formula; symmetry; theory; remark; result
RbCe2Br6; C2/c; r2SCAN+U; -; "Ce–Br nearest-neighbor distance 2.98 Å; Rb–Br nearest-neighbor distance 3.46 Å"
AgCuZrS3; Cmcm; r2SCAN meta-GGA; elastically unstable; "elastic constant C44 9.6 GPa; elastic constant C55 26.7 GPa; elastic constant C66 -9.9 GPa"
Ba2PtSe; R-3m; r2SCAN+rVV10; -; "electron effective mass m_n* (density of states) 0.81 m_0; CB effective density of states at 300 K 1.8e+19 cm⁻³; CB1–CB2 separation 1.08 eV; effective hole mass 0.64 m_0; density of states effective mass of holes 0.70 m_0; VB effective density of states at 300 K 1.5e+19 cm⁻³"
Tl4SmDy3S8; R-3m; r2SCAN+rVV10; 4f levels left out; "energy above hull (E_hull) 2 meV per atom; calculated density 6.85 g/cm³; formation energy with SOC -1.693 eV per atom"
Ag2Ni2AsO6; C2/m; r2SCAN+U; -; "logarithmic volume derivative of the magnetic moment -0.81; bulk modulus −V(∂P/∂V) 51.3 GPa"
Zr4In3; P6/mmm; r2SCAN meta-GGA; -; "modulus of rigidity 75.7 GPa; elastic modulus 183 GPa; negative ratio of transverse to axial strain 0.21; calculated density 7.59 g/cm³; bulk modulus −V(∂P/∂V) 105 GPa; elastic anisotropy index Aᵁ 0.02"
Sr2GaGeN; P2_1/m; r2SCAN meta-GGA; -; "Pugh ratio (K/G) 1.46; longitudinal acoustic velocity 4.65 km s⁻¹; transverse elastic wave velocity v_t 2.78 km s⁻¹; average sound velocity 3.08 km s⁻¹; θ_Debye 321 K; glass limit of κ_lat 0.70 W/m-K"
Ti3SnC2 MAX phase; -; r2SCAN meta-GGA; -; "elastic constant C11 352 GPa; elastic constant C12 94.4 GPa; elastic constant C13 81.4 GPa; elastic constant C33 318 GPa; elastic constant C44 116 GPa"
K3Sr2NpS6; C2/m; r2SCAN+rVV10; -; average electron effective mass 5.60 m_0
RbAgUSe3; Cmcm; r2SCAN+rVV10; -; local magnetic moment on U 2.00 μ_B
V2RuRh; Amm2; r2SCAN meta-GGA; -; "elastic constant C11 355 GPa; elastic constant C12 177 GPa; elastic constant C13 193 GPa; elastic constant C22 380 GPa; elastic constant C23 202 GPa; elastic constant C33 327 GPa"
ScW2Mo3; P4/mmm; r2SCAN meta-GGA; -; "unscreened Drude plasma frequency ħω_p 5.30 eV; minimum unscreened plasma energy over polarizations 3.71 eV; energy of the lowest-lying plasmon 10.89 eV; negative of the ratio of the real to the imaginary part of the permittivity at 633 nm 0.10; percentage of solar radiation absorbed by an opaque slab 35 %; visible light transmittance of a 10 nm film 15 %"
Sr2Y2Cu2O7; Ima2; r2SCAN+U; -; "Cu–O nearest-neighbor distance 1.91 Å; Y–O nearest-neighbor distance 2.15 Å; Sr–O nearest-neighbor distance 2.59 Å"
YPdCuGa2; I-4m2; r2SCAN meta-GGA; -; "electric field gradient V_zz at Pd -1.38 ×10²¹ V/m²; EFG asymmetry (Pd) 0.00; Pd quadrupolar coupling magnitude 22.0 MHz; max. NQR freq. (Pd) 6.61 MHz; electric field gradient V_zz at Cu 0.34 ×10²¹ V/m²; EFG asymmetry (Cu) 0.00"
BaIn2Te4; P4/nbm; r2SCAN+rVV10; -; "hole effective mass in the ab plane 1.0 m_0; hole mass parallel to the c-axis 0.57 m_0"
Sr2CaSn9; P4/mmm; r2SCAN meta-GGA; -; "N_4d(E_F) of Sr in states/(eV·Sr atom) 0.17; N_3d(E_F) of Ca in states/(eV·Ca atom) 0.16; N_5s(E_F) of Sn in states/(eV·Sn atom) 0.022; N_5p(E_F) of Sn in states/(eV·Sn atom) 0.20"
Y2PdAg3; Pmm2; r2SCAN meta-GGA; -; (ρλ)_max (worst transport axis) 20.2 ×10⁻¹⁶ Ω m²
Ba2Au4AlGe3; P-4m2; r2SCAN meta-GGA; -; "interband part of Im ε(ω) at a photon energy of 0.5 eV 42; interband part of Im ε(ω) at a photon energy of 0.75 eV 38; interband part of Im ε(ω) at a photon energy of 1 eV 24; interband part of Im ε(ω) at a photon energy of 1.25 eV 19; interband part of Im ε(ω) at a photon energy of 1.5 eV 18; interband part of Im ε(ω) at a photon energy of 2 eV 15"
V5Mo4Au; P4/mmm; r2SCAN meta-GGA; -; "bare plasma frequency ω_pl 4.47 eV; square root of the mean-square Fermi velocity 4.26 ×10⁵ m/s; λ × ρ_0 11.8 ×10⁻¹⁶ Ω m²; minimum plasma frequency 3.38 eV; maximum Drude plasma frequency 4.92 eV; ρ × λ (best axis) 9.69 ×10⁻¹⁶ Ω m²"
C13H10BrN3O; P-1; r2SCAN+rVV10 shifted to the HSE06 gap; -; "optical absorption edge at 1 μm⁻¹ (direct transitions only) 4.13 eV; theoretical E_onset − E_g 0.01 eV; optical absorption edge at 10 μm⁻¹ (direct transitions only) 4.13 eV; linear absorption coefficient (direct transitions, 589 nm) 0.00 per μm; photovoltaic efficiency limit of a 0.5 μm film from direct optical transitions 0.0 %"
CrTi2S4; C2/m; r2SCAN meta-GGA; -; cell volume per atom 17.0 Å³ per atom
Hf6C4P; Cmcm; r2SCAN meta-GGA; -; "real relative permittivity (n² − k²) at 633 nm 5.1; optical dielectric constant (imaginary part, 633 nm) 15"
C8H10BaN2O7; C2/c; r2SCAN+rVV10; -; "elastic constant C44 20.2 GPa; elastic constant C55 18.3 GPa; elastic constant C66 9.9 GPa; elastic constant C15 -3.2 GPa; elastic constant C25 -1.8 GPa; elastic constant C35 -5.9 GPa"
MgTiPtZn; F-43m; r2SCAN meta-GGA; -; theoretical E_g (with SOC) 0.00 eV